[DD-PBE0 on HSE06 geometries] monoclinic HfO2 [P21/c], vanadium (V, which isn't a vacancy) on Hf's site, charge +2, spin 1/2, about C1 symmetry (remark: a lower, rearranged state exists): net spin on all the Hf atoms = -0.03 electrons, net spin on all the O atoms = 1.05 electrons, net spin on all the V atoms = -0.02 electrons
[HSE06] Hf1 O4 Zr1 [Pc], La_Zr–Sr_Hf complex, polar orthorhombic phase, Hf and Zr in alternate (001) planes, charge 0, spin 1/2, about C1 symmetry (remark: the defect's images may have set the spin's place): net spin on all the Hf atoms = -0.01 electrons, net spin on all the La atoms = 0.01 electrons, net spin on all the O atoms = 1.03 electrons, net spin on all the Sr atoms = 0.00 electrons, net spin on all the Zr atoms = -0.03 electrons